| crystal | space group | theory | E_form [eV/atom] |
|---|---|---|---|
| Li₂IrTeSe₅ | P2₁2₁2₁ | r²SCAN | -0.6 |
| VMo2MnB8 | R3m | r²SCAN | -0.5 |